Within r2SCAN meta-GGA, Ag2 Pt1 Sr8 in C2/m is found to have a first-neighbor distance r(Sr–Pt) of 2.96 Å and a first-neighbor distance r(Sr–Ag) of 3.23 Å.
Ag1 Pd2 Y8 in C2/m was studied in r2SCAN meta-GGA, where its first-neighbor distance r(Y–Pd) equals 2.77 Å and its first-neighbor distance r(Y–Ag) equals 3.12 Å.
Ga2 O18 Se6 Sr3 in R3̄c was studied in r2SCAN meta-GGA, where its first-neighbor distance r(Se–O) equals 1.66 Å, its first-neighbor distance r(Ga–O) equals 1.98 Å and its first-neighbor distance r(Sr–O) equals 2.58 Å.
Ag2 Cu1 Pd3 in P3̄m1 was studied in r2SCAN meta-GGA, where its first-neighbor distance r(Pd–Cu) equals 2.60 Å, its nearest-neighbour Ag–Ag distance equals 2.79 Å and its nearest-neighbour Pd–Pd distance equals 2.79 Å.
Within r2SCAN+rVV10, Cl6 Mg1 Zn2 in Ibam is found to have a first-neighbor distance r(Zn–Cl) of 2.26 Å and a first-neighbor distance r(Mg–Cl) of 2.35 Å.
MnNi2Pd in P4/mmm was studied in r2SCAN meta-GGA, where its first-neighbor distance r(Mn–Ni) equals 2.60 Å and its first-neighbor distance r(Ni–Pd) equals 2.60 Å.
Within r2SCAN meta-GGA, Al9 Mg2 Y1 in R3̄m is found to have a nearest-neighbour Al–Al distance of 2.68 Å, a first-neighbor distance r(Y–Al) of 3.14 Å and a first-neighbor distance r(Mg–Al) of 3.15 Å.
Within r2SCAN meta-GGA, Ba6 Pt1 Zn2 in P2₁/c is found to have a first-neighbor distance r(Ba–Pt) of 3.07 Å and a first-neighbor distance r(Ba–Zn) of 3.44 Å.
Within r2SCAN meta-GGA, Bi1 Nb1 Ti2 in P4/mmm is found to have a nearest-neighbour Ti–Ti distance of 2.85 Å, a first-neighbor distance r(Ti–Nb) of 2.87 Å and a first-neighbor distance r(Ti–Bi) of 2.98 Å.
Within r2SCAN meta-GGA, Mg1 Np1 O6 Y1 in P3̄1c is found to have a first-neighbor distance r(Np–O) of 2.01 Å, a first-neighbor distance r(Mg–O) of 2.08 Å and a first-neighbor distance r(Y–O) of 2.30 Å.
Within r2SCAN meta-GGA, F7 Ir1 Yb1 in P2₁ is found to have a first-neighbor distance r(Ir–F) of 1.91 Å and a first-neighbor distance r(Yb–F) of 2.12 Å.
Mg1 Pd2 Sr1 Zn1 in I4̄m2 was studied in r2SCAN meta-GGA, where its first-neighbor distance r(Mg–Pd) equals 2.62 Å, its first-neighbor distance r(Pd–Zn) equals 2.62 Å and its first-neighbor distance r(Sr–Pd) equals 3.29 Å.